alpha-quartz SiO2 in P3221, Ga on Si's site next to N on O's site, in its lowest form at each charge | DFT (r2SCAN) (remark: depends on the cell's size; not checked against measurements) | relaxation volume (charge +1, Fermi level at the valence band top) 1.4 Å³ | relaxation volume (charge +1, Fermi level at the conduction band bottom) 16.3 Å³
4H-SiC in No. 186, vacancy–Cl defect pair (V_Si–Cl_C), in its lowest form at each charge | DD-r2SCAN (remark: not checked against measurements) | relaxation volume (charge -1, Fermi level at the valence band top) 7.9 Å³ | relaxation volume (charge -1, Fermi level at the conduction band bottom) 7.5 Å³ | slope of the formation energy with tensile biaxial strain in the (001) plane (charge -1, Fermi level at the valence band top) -159 meV/% | slope of the formation energy with tensile strain under uniaxial stress along [100] (charge -1, Fermi level at the valence band top, minimum over orientations) -113 meV/% | slope of the formation energy with tensile strain under uniaxial stress along [100] (charge -1, Fermi level at the valence band top, maximum over orientations) -38 meV/%
diamond-cubic Ge, Sn–N defect pair (Sn_Ge–N_Ge), in its lowest form at each charge | DD-r2SCAN | relaxation volume (charge +1, Fermi level at the valence band top) -13.7 Å³ | relaxation volume (charge +1, Fermi level at the conduction band bottom) -5.9 Å³ | slope of the formation energy with tensile biaxial strain in the (001) plane (charge +1, Fermi level at the valence band top) 82 meV/% | slope of the formation energy with tensile strain under uniaxial stress along [110] (charge +1, Fermi level at the valence band top, minimum over orientations) 38 meV/% | slope of the formation energy with tensile strain under uniaxial stress along [110] (charge +1, Fermi level at the valence band top, maximum over orientations) 43 meV/%
cubic BAs in No. 216, vacancy–C defect pair (V_B–C_As), in its lowest form at each charge | DD-r2SCAN (remark: not checked against measurements) | relaxation volume (charge -2, Fermi level at the valence band top) -12.4 Å³ | relaxation volume (charge -2, Fermi level at the conduction band bottom) -10.4 Å³ | slope of the formation energy with tensile biaxial strain in the (001) plane (charge -2, Fermi level at the valence band top, minimum over orientations) 148 meV/% | slope of the formation energy with tensile biaxial strain in the (001) plane (charge -2, Fermi level at the valence band top, maximum over orientations) 224 meV/% | slope of the formation energy with tensile strain under uniaxial stress along [110] (charge -2, Fermi level at the valence band top, minimum over orientations) 33 meV/% | slope of the formation energy with tensile strain under uniaxial stress along [110] (charge -2, Fermi level at the valence band top, maximum over orientations) 188 meV/%
zircon-type HfSiO4, H–Si defect pair (H_i–Si_Hf), in its lowest form at each charge | DFT (r2SCAN) (remark: not checked against measurements) | relaxation volume (charge -1, Fermi level at the valence band top) 9.0 Å³ | relaxation volume (charge -1, Fermi level at the conduction band bottom) 5.0 Å³ | slope of the formation energy with tensile biaxial strain in the (001) plane (charge -1, Fermi level at the valence band top) -188 meV/% | slope of the formation energy with tensile strain under uniaxial stress along [100] (charge -1, Fermi level at the valence band top, minimum over orientations) -116 meV/% | slope of the formation energy with tensile strain under uniaxial stress along [100] (charge -1, Fermi level at the valence band top, maximum over orientations) -62 meV/%
monoclinic HfO2, La–F defect pair (La_Hf–F_O), in its lowest form at each charge | DFT (r2SCAN) (remark: not checked against measurements) | relaxation volume (charge +1, Fermi level at the valence band top) 12.9 Å³ | relaxation volume (charge +1, Fermi level at the conduction band bottom) 13.8 Å³
β-Ga2O3 in No. 12, Sn–Li defect pair (Sn_Ga–Li_Ga), in its lowest form at each charge | HSEsol (remark: not checked against measurements) | relaxation volume (charge -1, Fermi level at the valence band top) 8.0 Å³ | relaxation volume (charge -1, Fermi level at the conduction band bottom) 0.9 Å³ | slope of the formation energy with tensile biaxial strain in the (001) plane (charge -1, Fermi level at the valence band top) -118 meV/% | slope of the formation energy with tensile strain under uniaxial stress along [100] (charge -1, Fermi level at the valence band top) -28 meV/%
corundum (Al2O3), Ge–Cl defect pair (Ge_Al–Cl_O), in its lowest form at each charge | DFT (r2SCAN) (remark: not checked against measurements) | relaxation volume (charge -2, Fermi level at the valence band top) 30.8 Å³ | relaxation volume (charge -2, Fermi level at the conduction band bottom) 14.9 Å³ | slope of the formation energy with tensile biaxial strain in the (001) plane (charge -2, Fermi level at the valence band top) -999 meV/% | slope of the formation energy with tensile strain under uniaxial stress along [100] (charge -2, Fermi level at the valence band top, minimum over orientations) -388 meV/% | slope of the formation energy with tensile strain under uniaxial stress along [100] (charge -2, Fermi level at the valence band top, maximum over orientations) -304 meV/%
wurtzite GaN in No. 186, H–S defect pair (H_i–S_N), in its lowest form at each charge | DFT (r2SCAN) (remark: the pair may not be bound; not checked against measurements) | relaxation volume (charge +2, Fermi level at the valence band top) 17.8 Å³ | relaxation volume (charge +2, Fermi level at the conduction band bottom) 29.2 Å³ | slope of the formation energy with tensile biaxial strain in the (001) plane (charge +2, Fermi level at the valence band top) -366 meV/% | slope of the formation energy with tensile strain under uniaxial stress along [100] (charge +2, Fermi level at the valence band top, minimum over orientations) -155 meV/% | slope of the formation energy with tensile strain under uniaxial stress along [100] (charge +2, Fermi level at the valence band top, maximum over orientations) -106 meV/%
monoclinic ZrO2, Cl–Al defect pair (Cl_O–Al_Zr), in its lowest form at each charge | hybrid DFT (HSE06) (remark: not checked against measurements) | relaxation volume (charge 0) 4.9 Å³ | slope of the formation energy with tensile biaxial strain in the (001) plane (charge 0) 37 meV/% | slope of the formation energy with tensile strain under uniaxial stress along [100] (charge 0) -17 meV/%
ordered Hf0.5Zr0.5O2 in No. 7, Ti–N defect pair (Ti_Hf–N_O), an ordered alloy, in its lowest form at each charge | DD-r2SCAN (remark: not checked against measurements) | relaxation volume (charge +1, Fermi level at the valence band top) -1.2 Å³ | relaxation volume (charge +1, Fermi level at the conduction band bottom) 0.9 Å³ | slope of the formation energy with tensile biaxial strain in the (001) plane (charge +1, Fermi level at the valence band top) 68 meV/% | slope of the formation energy with tensile strain under uniaxial stress along [100] (charge +1, Fermi level at the valence band top) 52 meV/%